- SnZnLiNaSe4 (Pc): HSE06 hybrid DFT m_e* 0.28 m_0
- ZnBaOTe (P63mc): DFT (PBEsol) m_e* 0.18 m_0
- KGe2H3O5 (P1): DFT (PBEsol) m_e* 0.52 m_0
- SnGeSTe (Pmn21): vdW-DF3-opt1 m_e* 0.40 m_0
- MgBaB2O5 (C2): r²SCAN+D3(BJ) m_e* 0.52 m_0
- Pb2SSe (I-42d): HSE06 hybrid DFT (remark: doubtful) m_e* 0.47 m_0
- Al2SSe2 (I41md): DFT (PBEsol) m_e* 0.38 m_0
- Mg2Zn3Se4Te (R3m): HLE17 m_e* 0.19 m_0
- BiSb3P4O4 (P1): vdW-DF-cx (remark: doubtful) m_e* 0.32 m_0
- Sr3Ca5N4F4 (Cm): DFT-LDA m_e* 0.42 m_0
- CaBa3S4 (Cmmm): r²SCAN+D3(BJ)+SOC (remark: doubtful) m_e* 0.45 m_0
- HgYCsBr6 (P312): r2SCAN meta-GGA m_e* 0.81 m_0
- Al4AsSb3 (Pmm2): rMS-RPBEl m_e* 0.19 m_0
- Ga6PAs5 (P3m1): r2SCAN meta-GGA m_e* 0.14 m_0
- Lu2SrBaSe6 (Cm): optB88-vdW m_e* 1.26 m_0
- Cs2Rb2HFBr2 (P2/m): DFT (PBEsol) (remark: doubtful) m_e* 1.05 m_0
- ZnCd3Mg2Te6 (P-4m2): optB88-vdW m_e* 0.10 m_0
- In4Se3S (R3m): HSE06+D3(BJ) m_e* 0.13 m_0
- distrontium divanadate (C2/m): r²SCAN+D3(BJ) (remark: doubtful) m_e* 2.33 m_0
- AlGaSrS4 (P4/nbm): HSE06 hybrid DFT m_e* 0.39 m_0
- Pb4Mg2TeSSe4 (C2/m): HISS m_e* 0.21 m_0
- AsPO2F6 (P-1): PBEsol+D3(BJ) m_e* 1.56 m_0
- KCs3H4O4 (P1): DFT-LDA m_e* 0.37 m_0
- Na3Rb2CsAs2 (R-3m): r²SCAN+SOC m_e* 0.14 m_0
- CdCaBaAs2 (Cmc21): mBEEF m_e* 0.18 m_0
- Pb2GeSSe2 (Imm2): mBEEF m_e* 0.18 m_0
- ZnMgRbBO3Br2 (R3): vdW-DF-cx m_e* 0.45 m_0
- KAgF2 (P63/mmc): r²SCAN+D4 m_e* 0.57 m_0
- Mg3PCl3 (Pm-3m): PBEsol+D3(BJ)+SOC m_e* 0.35 m_0
- AgLuFr2I3Br3 (Fmm2): OFR2 m_e* 0.26 m_0
- HgMgTe2 (P3m1): r2SCAN meta-GGA m_e* 0.07 m_0
- InBN2 (P-4m2): DFT (PBEsol) m_e* 0.16 m_0